According to DFT-r2SCAN, monoclinic NiPt2TiZr2 [P21/m, monoclinic] has a DOS near EF (about ±0.4 eV) of 0.706 states/eV per atom.

At the DFT-HSE06 level, Sb substituting for Ge (SbGe) in orthorhombic YGe [Pnma, orthorhombic] (substituted fraction x = 1/16) shows a DOS near EF (about ±0.4 eV) of 0.373 states/eV per atom.

At the DFT-PBEsol level, Pt substituting for Au (PtAu) (site 1 of 2) in tetragonal Au3Pd12Sb [P4/mmm, tetragonal] (substituted fraction x = 1/6) shows a DOS near EF (about ±0.4 eV) of 1.159 states/eV per atom.

According to DFT-PBEsol, tetragonal PdNi3Si4 [I4mm, tetragonal] has a DOS near EF (about ±0.4 eV) of 0.297 states/eV per atom and a highest phonon frequency at q = 0 for the cell used in the calculation of 413.8 cm-1.

At the HISS level, Hf5Ti3C8 [P1] shows a DOS near EF (about ±0.4 eV) of 0.089 states/eV per atom.

According to DFT (LDA), cubic Cu2Ti [Fd-3m, cubic] has a DOS near EF (about ±0.4 eV) of 1.246 states/eV per atom, a spin polarisation near the Fermi level of 30.04 % and a largest single-site spin moment (m_max) of 1.031 μB.

According to DFT-r2SCAN, Ru2Al11Pb [Imm2] (close pair) has a DOS near EF (about ±0.4 eV) of 0.329 states/eV per atom and a pair interaction energy E_int (negative values indicate attraction) of 0.215 eV.

At the SOGGA level, Ba2MgAg3Zn4 [C222] shows a DOS near EF (about ±0.4 eV) of 0.565 states/eV per atom.

According to GAM, BaSr2Ag12 [Fmmm] has a DOS near EF (about ±0.4 eV) of 0.364 states/eV per atom.

According to HISS, Sn substituting for In (SnIn) (4-fold site) in monoclinic In3Pd2Sr2 [C2/m, monoclinic] (substituted fraction x = 1/12) has a DOS near EF (about ±0.4 eV) of 0.394 states/eV per atom.

At the DFT-HSE06 level, hexagonal Sn2MnZr6 [P-62m, hexagonal] shows a DOS near EF (about ±0.4 eV) of 0.789 states/eV per atom.

According to DFT-r2SCAN, Ti2Ag [I4/mmm] has a DOS near EF (about ±0.4 eV) of 0.737 states/eV per atom.